ordered Mg0.6Zn0.4O (100) surface (C2/m), 17.5 Å thick by PBE+D3 (remark: doubtful: it includes the strain energy of another functional's geometry) -> γ_surf 2.82 J/m^2
GeSe2 (I-42d), (110) surface, 15.0 Å film by HSE06 -> electron affinity (EA) 4.47 eV
Sb2AsS2 (110) surface (C2/m), 3.7 Å thick by PBEsol -> γ_surf 0.44 J/m^2
ordered ZnS0.25Se0.25Te0.5 (Cm) by HSE06@PBE -> theoretical lowest direct band-gap energy E_dir 1.766 eV
ordered In0.5Sc0.5N (P4/mmm), Ca incorporated on the Sc sublattice, 1 in every 8 substituted by PBEsol -> unit cell dimension a 3.242 Å, lattice constant c 4.601 Å, mean dopant–neighbour distance over the 6 closest atoms 2.402 Å, change in cell volume per atom 1.291 %
ordered BeTe0.75Se0.25 (P-43m), As incorporated on the Te sublattice, 1 in every 12 substituted by LDA (remark: doubtful: it includes the strain energy of another functional's geometry) -> substitution energy E_sub 1.08 eV
In3AsSb2 (Cm), neutral Sb-on-As antisite defect, simulation box of 30 atoms by PBE -> mean outward NN displacement Δr around the defect 0.139 Å, maximum atomic displacement in the host lattice 0.146 Å
BiSbTe3 (C2/m), two-dimensional structure, 1-layer by vdW-DF-C09 -> theoretical energy gap 0.92 eV
Mg2SnGeO6 (R3) by PBE -> polycrystalline shear modulus in the Voigt-Reuss-Hill approximation 85.10 GPa, isotropic Young's modulus in the Voigt–Reuss–Hill (VRH) scheme 215.9 GPa, frequency of the highest optical mode at Γ in the computed cell 635.2 cm^-1, mixing enthalpy with respect to R32 MgGeO3 and R32 MgSnO3 0.021 meV per atom, Poisson's ratio (Voigt–Reuss–Hill average) 0.268, polycrystalline longitudinal elastic wave velocity v_l 7.208 km/s
Al2GaPAs2 (11-20) surface (P3m1), 7.9 Å thick by PBEsol -> average nearest-neighbor distance 2.388 Å, z_max − z_min of the slab's atomic positions 6.574 Å, shortest interatomic distance 2.325 Å
ordered Ta0.5Nb0.5WS4 (P1), Sc incorporated on the W sublattice (site 2 of 2), 1 in every 4 substituted by LDA (remark: doubtful: it includes the strain energy of another functional's geometry) -> substitution energy E_sub -0.51 eV
Mg4ZnO5 (I4/mmm), (110) surface, 4.2 Å film by revPBE+D3(BJ) -> IP 4.65 eV
TiHfSrPbO6 (Pmm2), Ni incorporated on the Hf sublattice, 1 in every 4 substituted by PBEsol (remark: doubtful) -> substitution energy E_sub 8.98 eV
SnZnAsSb (11-20) surface (R3m), 10.6 Å thick by PET-OMat-S (machine-learned potential) -> γ_surf 0.42 J/m^2
CrMoW2N4 (P-3m1), neutral W vacancy, relative to the pure elements, supercell of 32 atoms by PET-OMat-S (machine-learned potential) -> formation energy 0.45 eV
ordered InSe0.5S0.5 (C2/m) by PBE+D3(BJ) -> E_f -0.54 eV/atom
SnCu2Ag (Ama2) by PBE -> average DOS within approximately ±0.2 eV of the Fermi level 0.276 states/eV per atom
CrAgP2Se6 (C2) by r2SCAN -> largest local magnetic moment (spin contribution) 3.079 Bohr magnetons
ilmenite-type cadmium metastannate, neutral Sn vacancy, relative to the pure elements, supercell of 30 atoms by MACE-MPA-0 (machine-learned potential) -> formation energy 10.08 eV
MoNbN2 (11-20) surface (P-6m2), 8.7 Å thick by PBEsol -> average nearest-neighbor distance 2.100 Å, z_max − z_min of the slab's atomic positions 7.135 Å, shortest interatomic distance 2.004 Å
D03 Fe3Co (Fm-3m) by PBE -> density 8.167 g/cc, average nearest-neighbor distance 2.464 Å, unit cell dimension a 5.690 Å, average distance from Fe to its 8 nearest neighbors 2.464 Å, average distance from Co to its 8 nearest neighbors 2.464 Å
Zn2Ti3O8 (R-3m) by r2SCAN -> E_f -2.77 eV/atom
K2WO4 (P-1) by r2SCAN -> unit cell dimension a 6.094 Å, b 6.906 Å, lattice constant c 7.540 Å
Ti2CrSi6 (C222), (001) surface, 12.9 Å film by PET-OMat-S (machine-learned potential) -> γ_surf 1.65 J/m^2
AuCo3 (111) surface (Pm-3m), 6.3 Å thick by PBEsol -> workfunction 5.16 eV
Cr6Ti2CN3 (C2) by PBE (remark: doubtful: the average over energy may be far from the value at the Fermi level itself, and can even change the other way) -> average DOS within approximately ±0.4 eV of the Fermi level 0.958 states/eV per atom
Al3Pt2 (10-10) surface (P-3m1), 7.3 Å thick by PBEsol -> average nearest-neighbor distance 2.467 Å, z_max − z_min of the slab's atomic positions 5.810 Å, shortest interatomic distance 2.425 Å
SnAlCu6 (Pmm2) by PBE -> average DOS within approximately ±0.4 eV of the Fermi level 0.278 states/eV per atom
L11 CuNi (11-20) surface, 6.2 Å thick by optB88-vdW -> average DOS within approximately ±0.2 eV of the Fermi level 1.265 states/eV per atom
WNbS4 (P-6m2), neutral W vacancy, simulation box of 24 atoms by LDA -> average DOS within approximately ±0.4 eV of the Fermi level 0.675 states/eV per atom
ordered Ta0.5Nb0.5N (100) surface (Imm2), 7.2 Å thick by PBEsol -> workfunction 4.80 eV
NbB (niobium monoboride), (001)-oriented film, around 8 angstroms thick, outermost niobium swapped out for tantalum by r2SCAN -> workfunction 3.62 eV